First-principles data

Calculations on a (001)-oriented scheelite zirconium orthogermanate surface (top layer 2 O, then ZrGe, from the bulk band edges) with DFT (r2SCAN) yield an E_vac − E_VBM of 7.95 eV.
With hybrid DFT (HSE06), we obtain for the (100) surface of CuAu-ordered InGaP2 in P-4m2 (ending in GaP over InP, from the bulk band edges) an E_vac − E_VBM of 5.73 eV.
Calculations on a (11-20)-oriented GaAlAsP surface in No. 160 (top layer GaAlAsP, then GaAlAsP, from the bulk band edges) with hybrid DFT (HSE06) yield an E_vac − E_VBM of 5.73 eV.
Calculations on the (100) surface of As2O5 in P41212 (ending in O over O and As, from the bulk band edges) with DFT (r2SCAN) yield an E_vac − E_VBM of 9.88 eV.
Calculations on a (110)-oriented Zn2TeSe surface in No. 122 (top layer Zn, then TeSe, from the bulk band edges) with hybrid DFT (HSE06) yield an E_vac − E_VBM of 5.90 eV.
Calculations on a (001)-oriented B2AsP surface in No. 115 (top layer a half layer of As, then B, from the bulk band edges) with DFT (r2SCAN) yield an E_vac − E_VBM of 5.53 eV.
With DFT (r2SCAN), we obtain for a (10-10)-oriented rhodium(III) fluoride surface in No. 167 (top layer RhF3, then RhF3, from the bulk band edges) an E_vac − E_VBM of 6.78 eV.
With DFT (r2SCAN), we obtain for a (001)-oriented surface of Cu3V2O9(O2) in No. 12 (top layer a half layer of O, then 2 O, V and O, from the bulk band edges) an E_vac − E_VBM of 7.13 eV.
Calculations on a (100)-oriented NaNdO2 surface in No. 141 (top layer NaNdO2, then NaNdO2, from the bulk band edges) with DFT (r2SCAN) (remark: 4f levels left out) yield an E_vac − E_VBM of 4.52 eV.
With r2SCAN+U+rVV10, we obtain for a (10-17)-oriented rhombohedral chromic bromide surface (top layer Br, then Br, Br, Cr, Br and Cr, from the bulk band edges) an E_vac − E_VBM of 7.35 eV.
Calculations on a (10-2)-oriented La3SbO3 surface in No. 12 (top layer 2 O, then LaO, from the bulk band edges) with hybrid DFT (HSE06) yield an E_vac − E_VBM of 3.09 eV.
Calculations on the (010) surface of La2Se2S in Cmc21 (ending in Se over La, from the bulk band edges) with hybrid DFT (HSE06) yield an E_vac − E_VBM of 6.12 eV.
With r2SCAN+rVV10, we obtain for a (103)-oriented BiInS3 surface in No. 62 (top layer BiS, then S, 3 S, InS and BiIn, from the bulk band edges) an E_vac − E_VBM of 5.62 eV.
With hybrid DFT (HSE06), we obtain for a (001)-oriented Al2AsP surface in No. 115 (top layer a half layer of Al, then As, from the bulk band edges) an E_vac − E_VBM of 5.73 eV.
Calculations on a (110)-oriented K2NaInSb2 surface in No. 64 (top layer K, then Sb and In, from the bulk band edges) with hybrid DFT (HSE06) yield an E_vac − E_VBM of 3.91 eV.
With hybrid DFT (HSE06), we obtain for a (11-1)-oriented Cu2Ga2TeSe3 surface in No. 5 (top layer CuGaTeSe, then GaSe2, from the bulk band edges) an E_vac − E_VBM of 5.56 eV.
Calculations on a (221)-oriented La2SnS5 surface in No. 55 (top layer LaS, then S, from the bulk band edges) with DFT (r2SCAN) yield an E_vac − E_VBM of 4.61 eV.
Calculations on a (10-1)-oriented CaLa2MoO6 surface in No. 14 (top layer O, then O and O, from the bulk band edges) with r2SCAN+U yield an E_vac − E_VBM of 3.90 eV.
With DFT (r2SCAN), we obtain for the (101) surface of MgNi2O4 in I41/a (ending in 2 O over 3 Ni, from the bulk band edges) an E_vac − E_VBM of 6.94 eV.
Calculations on a (0001)-oriented SrBi2Te4 surface in No. 166 (top layer Te, then Bi, from the bulk band edges) with r2SCAN+rVV10 yield an E_vac − E_VBM of 5.33 eV.
Calculations on the (100) surface of TiGeVO6 in P42nm (ending in 3 O over TiGeV, from the bulk band edges) with hybrid DFT (HSE06) yield an E_vac − E_VBM of 8.36 eV.
Calculations on a (211)-oriented ErMoB4 surface in No. 55 (top layer Mo2B7, then Er2B, from the bulk band edges) with DFT (r2SCAN) (remark: 4f levels left out) yield an E_vac − E_VBM of 4.28 eV.
Calculations on a (10-1)-oriented C6H6O4 surface in No. 11 (top layer O (out of CO2), then O, H, CO (out of CO2) and C2H, from the bulk band edges) with r2SCAN+rVV10 yield an E_vac − E_VBM of 7.64 eV.
Calculations on a (001)-oriented Ba3Sc2O5F2 surface in No. 139 (top layer F, then Ba, from the bulk band edges) with hybrid DFT (HSE06) yield an E_vac − E_VBM of 4.17 eV.
With hybrid DFT (HSE06), we obtain for a (001)-oriented TiSnS3 surface in No. 62 (top layer S, then Sn, from the bulk band edges) an E_vac − E_VBM of 5.43 eV.
With DFT (r2SCAN), we obtain for a (001)-oriented MgZnSi2As4 surface in No. 82 (top layer a half layer of As, then ZnSi, from the bulk band edges) an E_vac − E_VBM of 5.56 eV.
Calculations on the (001) surface of MgCd4Te5 in I-4m2 (ending in half a plane of Cd over Te and Mg, from the bulk band edges) with hybrid DFT (HSE06) yield an E_vac − E_VBM of 5.73 eV.
With hybrid DFT (HSE06), we obtain for a (10-11)-oriented Y3InO6 surface in No. 148 (top layer a half layer of In, then YO, from the bulk band edges) an E_vac − E_VBM of 6.53 eV.
Calculations on a (001)-oriented Ga7BN8 surface in No. 8 (top layer N, then Ga2N, from the bulk band edges) with hybrid DFT (HSE06) yield an E_vac − E_VBM of 6.17 eV.
With hybrid DFT (HSE06), we obtain for a (101)-oriented tetragonal copper cadmium germanium selenide surface (top layer a half layer of Cd, then Se, from the bulk band edges) an E_vac − E_VBM of 5.38 eV.
With DFT (r2SCAN), we obtain for a (130)-oriented LaSi2P6 surface in No. 36 (top layer P (out of LaSiP2), then P, 3 P, LaSiP (out of LaSiP2) and LaSiP, from the bulk band edges) an E_vac − E_VBM of 5.04 eV.
Calculations on the (0001) surface of KBiSe2 in R-3m (ending in half a plane of K over Se, from the bulk band edges) with hybrid DFT (HSE06) yield an E_vac − E_VBM of 2.44 eV.